Calculated properties

At the r²SCAN level, CaAu2Ga5 (C2/m) shows a volume per atom of 19.2 Å3/atom. At the HSE level, ZnMnO(PO4) (C2/c) shows a size of the largest magnetic moment inside any manganese atomic sphere of 3.28 Bohr magnetons. According to r2SCAN+rVV10, UAg₂LiCl₈ (P2/m, monoclinic) has an electron effective mass of 17.00 mₑ. At the r²SCAN level, Al₂Pt₉Y (P4/mmm, tetragonal) shows a number of 4d electrons per yttrium atom in filled states of 2.2, a band center ε_4d − EF of occupied Y states of -3.38 eV, a number of 5d electrons per platinum atom in filled states of 9.0, a band center ε_5d − EF of occupied Pt states of -3.42 eV, a number of 3p electrons per aluminum atom in filled states of 2.1 and a band center ε_3p − EF of occupied Al states of -5.02 eV. According to r²SCAN, perovskite-type Rh₃ScB has an interband contribution to ε2 at 0.5 eV of 21, an interband contribution to ε2 at 0.75 eV of 20, an interband contribution to ε2 at 1 eV of 12, an interband contribution to ε2 at 1.25 eV of 12, an interband contribution to ε2 at 1.5 eV of 18 and an interband contribution to ε2 at 2 eV of 25. According to r2SCAN+U, VCr₃Li₄O₈ (P2/m, monoclinic) has an avg. Bader vol. (Li) of 2.9 Å³, an avg. Bader vol. (Cr) of 7.5 Å³, an avg. Bader vol. (V) of 7.6 Å³ and an avg. Bader vol. (O) of 12.4 Å³. According to r²SCAN, ZrRu2 (Fd-3m) has a Zr 4d contribution to N(EF) in states per eV per Zr atom of 0.81 and a Ru 4d contribution to N(EF) in states per eV per Ru atom of 1.26. According to r2SCAN+rVV10, SnMo6Te6 (C2/m) has a Sn 5s contribution to N(EF) in states per eV per Sn atom of 0.003, a Sn 5p contribution to N(EF) in states per eV per Sn atom of 0.096, a Mo 4d contribution to N(EF) in states per eV per Mo atom of 0.20, a Te 5s contribution to N(EF) in states per eV per Te atom of 0.003 and a Te 5p contribution to N(EF) in states per eV per Te atom of 0.055.